Crystal, Space group, Functional, Remark, Result
In2Al2AsSb3, P-4m2, DFT (r2SCAN), -, density 4.915 g/cm³; mean distance to the closest neighbouring atom 2.674 Å; a-axis lattice constant 4.419 Å; lattice constant c 12.52 Å; mean As-site bond distance (CN = 4) 2.669 Å
Pb2CoZnO2Se2, P3m1, hybrid DFT (HSE06), not the ground state, density 7.246 g/cm³; mean distance to the closest neighbouring atom 2.183 Å; a-axis lattice constant 3.960 Å; lattice constant c 12.29 Å; mean Pb-site bond distance (CN = 3) 2.436 Å
Hf2Zr3VN6, P-62m, DFT (r2SCAN), -, density 9.248 g/cm³; mean distance to the closest neighbouring atom 2.236 Å; a-axis lattice constant 5.391 Å; lattice constant c 5.462 Å; mean V-site bond distance (CN = 6) 2.225 Å
CsP3, I4/mcm, DFT (r2SCAN), -, density 2.458 g/cm³; mean distance to the closest neighbouring atom 2.412 Å; a-axis lattice constant 8.008 Å; lattice constant c 9.518 Å; mean Cs-site bond distance (CN = 8) 3.802 Å